delta′-dititanium nitride (I4₁/amd, #141)
functional: DFT (PBEsol)
density: 4.93 g/cm³
energy above competing phases: 17 meV/atom
states at Fermi level: 0.40 per eV per atom
experiment: Ti2N (P42/mnm): density 4.913 g/cm³ (X-ray density)

IrMoB (P6₃mc, #186)
functional: r2SCAN meta-GGA
bulk modulus: 307 GPa